DFT results

wurtzite ZnO(0001) hydroxylated with 5.6 bridging OH per nm², after substitution of 1.8 OH per nm² by F, reaction OH(surface) + HF(g) → F(surface) + H2O(g), surface unit cell of 1.08 nm² | r²SCAN+rVV10 (remark: not checked against measurements; the polar slab has an unscreened field) | mean differential reaction energy over the range from zero to this coverage -0.49 eV | average ΔE of reaction over the coverage range from 0.9 per nm² to the present coverage -0.52 eV
gas-phase dissociative electron attachment e⁻ + Nb(NtBu)H2 → NbH2⁻ + NtBu | PBE0-D3(BJ)//ωB97X-D3(BJ) (remark: not checked against measurements) | reaction threshold energy from thermochemistry at 0 K 4.44 eV
Si(100) (2×1) reconstructed surface with every dimer atom capped by one H, reaction Hacac → C5H8O2* (in which the surface's Si-Si bond parts; Hacac = acetylacetone (enol)), 1.18 nm² surface unit cell | r²SCAN+rVV10 | d_TS(O–Si) of the bond formed in the reaction 1.82 Å | d_TS(C–Si) of the bond formed in the reaction 3.05 Å | interatomic Si–Si distance at the TS for a bond that breaks 2.94 Å | lower bound on the imaginary frequency of the transition state 179 cm-1
4H-carborundum (space group P63mc), N_i-N_i, 4H polytype, charge -1, spin 1/2, about C1 symmetry, nucleus: C with 2 N at 1.38 to 1.40 Å and 2 Si at 1.84 to 1.86 Å, 1.38 Å from the atom with the most spin | HSE06 (remark: this charge is never the stable one) | A(¹³C) principal value (smallest in magnitude) 2.64 MHz | ¹³C hyperfine principal value A_2 (intermediate in magnitude) -22.5 MHz | principal ¹³C hyperfine coupling constant of largest magnitude -26.0 MHz | core-polarization contribution to the ¹³C isotropic hyperfine coupling constant -7.97 MHz
one N atom replacing one O atom in amorphous In-Ga-Zn oxide (In:Ga:Zn atomic ratio 10:1:1), O site with initial bond lengths O–In = 2.08, 2.11, 2.52 Å and O–Zn = 2.09 Å | HSE06 (remark: a learned potential made the glass; not checked against measurements, and a related check on crystals missed; a single hole may be bound too weakly; one site in one model; may include the glass's own relaxation) | effective correlation energy U -0.55 eV
wurtzite-type Ga0.75Sc0.25N with yttrium substituted on 4.17% of the cation sites, zero pressure, single Ga34Sc12Y2N48 SQS realization, uniform (no nucleation or domain walls) switching through the layered hexagonal structure | PBEsol (remark: not checked against measurements) | ferroelectric switching energy barrier 221.7 meV per formula unit | energy difference between the reversed and initial states at fixed dopant positions 3.4 meV per formula unit
the reaction CH3NH* → CH3N* + H* on Al/Sc-terminated Al3Sc(111) | rev-vdW-DF2 (remark: not checked against measurements) | ΔE_rxn (species adsorbed separately) -0.73 eV
interstitial H in amorphous In-Ga-Zn oxide (In:Ga:Zn = 1:2:1), charge -1, with H bonded to Ga at 1.65 Å, In at 2.07 Å, and 2.84 Å from the nearest O | r2SCAN (remark: a learned potential made the glass; this method's wavenumbers just missed their lab check) | largest harmonic wavenumber of the hydrogen vibrations 1599 cm-1 | q_Bader(H) -0.46 e
ordered Hf0.5Zr0.5O2 (space group Pc), Si_Hf-H_i, polar orthorhombic phase, Hf and Zr in alternate (001) planes, charge -1, C1 symmetry, local vibrational mode: the 4th highest of 6, a bend or wag of H across its bond to Si | r2SCAN (remark: its lab check passed, but had no case like this) | wave number within the harmonic approximation 889 cm-1 | harmonic LVM frequency ω with ³⁰Si instead of ²⁸Si as the defect Si atom 884 cm-1 | harmonic wavenumber after ¹⁶O → ¹⁸O isotopic substitution of one oxygen atom 1.64 Å from the defect's silicon 871 cm-1
Σ9 (111)/(-1-15) asymmetric tilt CSL boundary about the [1-10] axis in fcc Ir | RPBE (remark: not checked against measurements) | W_sep (work of separation) 3.40 J/m²
the gas-phase dissociation IrCp(C2Me2) → Ir(C2Me2) + Cp, C2Me2: 2-butyne | B2GP-PLYP-D3(BJ)//ωB97X-D3(BJ) (remark: not checked against measurements) | energy required to break the bond at T = 0 K 5.07 eV
gas-phase reaction SiH3N(C(CH3)(NCH(CH3)2))(CH(CH3)2) → SiH3N(C(CH3)(NCHCH3))(CH(CH3)2) + CH3 | rev-vdW-DF2//PBE0-D3(BJ) (remark: not checked against measurements) | enthalpy change for the reaction at 298 K 295.3 kJ mol⁻¹